DFT results

Within DFT-HSE06, IrTi (space group Cmmm, no. 65) ((001) biaxial strain, ε = +1.5%) is found to have a density of states within about 0.2 eV of the Fermi energy of 0.298 states/eV per atom, a Fermi-surface average of vF of 4.077 10⁵ m/s, a strain energy per atom of 11.10 meV atom⁻¹ and a mean in-plane stress (negative in compression) of 7.930 GPa.

Within r2SCAN+D3(BJ), ReVS₃Te (space group P3m1, no. 156) (using the MoReS₃Te cell parameters) is found to have a density of states within about 0.2 eV of the Fermi energy of 0.520 states/eV per atom, a spin polarisation of the electronic states near the Fermi level of -33.10 % and a largest atomic spin magnetic moment of 0.842 μ_B.

Within TASK, rock-salt AlP (space group Fm-3m) is found to have a density of states within about 0.2 eV of the Fermi energy of 0.186 states/eV per atom and a Fermi-surface average of vF of 5.521 10⁵ m/s.

VTiGe (space group I4/mmm, no. 139) was studied in AM05, where its density of states within about 0.2 eV of the Fermi energy equals 0.564 states/eV per atom.

Mo₃TiC₂P₂ (space group P3m1, no. 156) was studied in DFT-PBEsol, where its density of states within about 0.2 eV of the Fermi energy equals 0.513 states/eV per atom, its VRH shear modulus G equals 110.6 GPa, its modulus of elasticity (Hill average) equals 287.3 GPa, its C11 equals 344.1 GPa, its C12 equals 129.6 GPa and its C13 equals 216.6 GPa.

AuIn₃Sb₄ (space group I4̄2m, no. 121) (using the In₃GaSb₄ cell parameters) was studied in DFT-PBEsol, where its density of states within about 0.2 eV of the Fermi energy equals 0.576 states/eV per atom.

SnIn (space group P4/mmm, no. 123) (+2% strain along [100], no Poisson relaxation) was studied in DFT-r2SCAN, where its density of states within about 0.2 eV of the Fermi energy equals 0.496 states/eV per atom, its Fermi-surface average of vF equals 11.74 10⁵ m/s and its uniaxial stress (tension positive) equals 1.590 GPa.

Co₂RuScC (space group P4/mmm, no. 123) (ε_biax = +2% in the (001) plane, all other strains zero) was studied in PBEsol+SOC, where its density of states within about 0.2 eV of the Fermi energy equals 0.444 states/eV per atom, its largest atomic spin magnetic moment equals 0.569 μ_B and its maximum absolute site-resolved orbital moment m_orb equals 0.007 μ_B.

Within mBEEF, corundum vanadium sesquioxide ((112̄0) biaxial strain, ε = -2%) is found to have a density of states within about 0.2 eV of the Fermi energy of 0.471 states/eV per atom, a spin polarisation of the electronic states near the Fermi level of 99.89 % and a largest atomic spin magnetic moment of 1.953 μ_B. In the lab, unstrained V2O3 (R-3c) shows an ordered moment of 1.2 μB (for V).

AlSr₂O₄ (space group I4/mmm, no. 139) was studied in v2-sregTM (remark: doubtful: the average over energy may be far from the value at the Fermi level itself, and can even change the other way), where its density of states within about 0.2 eV of the Fermi energy equals 1.029 states/eV per atom.

CuIrSc₂ (space group Fm3̄m, no. 225) was studied in DFT-HSE06, where its density of states within about 0.2 eV of the Fermi energy equals 0.402 states/eV per atom and its Fermi-surface average of vF equals 6.406 10⁵ m/s.

ω-niobium (space group P6/mmm, no. 191) (-1.5% [11̄00] uniaxial strain) was studied in DFT-HSE06, where its density of states within about 0.2 eV of the Fermi energy equals 0.843 states/eV per atom, its Fermi-surface average of vF equals 5.333 10⁵ m/s, its strain energy per atom equals 2.961 meV atom⁻¹ and its uniaxial stress (tension positive) equals -3.256 GPa.

Within SCAN+rVV10, NiPt₂CoSi₂ (space group R3m, no. 160) ((0001) biaxial strain, ε = +1.5%) is found to have a density of states within about 0.2 eV of the Fermi energy of 0.339 states/eV per atom, a strain energy per atom of 5.591 meV atom⁻¹ and a mean in-plane stress (negative in compression) of 4.253 GPa.

Within DFT-PBEsol, ordered Sr₀.₅Ba₀.₅Br (space group R3̄m, no. 166) is found to have a density of states within about 0.2 eV of the Fermi energy of 0.708 states/eV per atom, a Fermi-surface average of vF of 2.258 10⁵ m/s, a VRH shear modulus G of 4.65 GPa, a modulus of elasticity (Hill average) of 12.78 GPa, a C11 of 22.12 GPa and a C12 of 10.35 GPa.

IrW (space group P4/nmm, no. 129) was studied in DFT-PBEsol, where its density of states within about 0.2 eV of the Fermi energy equals 0.692 states/eV per atom.

V₃AlO₆ (space group R3, no. 146) was studied in PBEsol+SOC (remark: not the ground state), where its density of states within about 0.2 eV of the Fermi energy equals 0.713 states/eV per atom, its largest atomic spin magnetic moment equals 1.881 μ_B and its maximum absolute site-resolved orbital moment m_orb equals 0.049 μ_B.

Within BEEF-vdW, AlCu₂Pt (space group F4̄3m, no. 216) is found to have a density of states within about 0.2 eV of the Fermi energy of 0.324 states/eV per atom, a Fermi-surface average of vF of 10.12 10⁵ m/s, a Drude ħω_p (rms average over x, y and z) of 8.040 eV and a mean ρ0 × λ over crystal directions of 7.809 10⁻¹⁶ Ω m².

HfZrCS (space group P-6m2) was studied in DFT-r2SCAN, where its density of states within about 0.2 eV of the Fermi energy equals 0.189 states/eV per atom.

InZnRh₂ (space group P4/mmm, no. 123) ((110) biaxial strain, ε = +2%) was studied in SCAN, where its density of states within about 0.2 eV of the Fermi energy equals 0.320 states/eV per atom and its Fermi-surface average of vF equals 6.399 10⁵ m/s.

TiYN₂ (space group R3̄m, no. 166) was studied in DFT (LDA), where its density of states within about 0.2 eV of the Fermi energy equals 0.308 states/eV per atom and its Fermi-surface average of vF equals 6.107 10⁵ m/s.

Within WC, Cd₂AgZr (space group P4/mmm, no. 123) is found to have a density of states within about 0.2 eV of the Fermi energy of 1.014 states/eV per atom and a Fermi-surface average of vF of 3.599 10⁵ m/s.

titanium phosphide (space group Fm3̄m, no. 225) was studied in DFT-PBEsol, where its density of states within about 0.2 eV of the Fermi energy equals 0.630 states/eV per atom and its Fermi-surface average of vF equals 5.260 10⁵ m/s.

W₂TiTa (space group Imm2, no. 44) was studied in TASK, where its density of states within about 0.2 eV of the Fermi energy equals 0.812 states/eV per atom and its Fermi-surface average of vF equals 4.557 10⁵ m/s.

Within r2SCAN+SOC, AlGaHf (space group Pmma, no. 51) is found to have a density of states within about 0.2 eV of the Fermi energy of 0.405 states/eV per atom.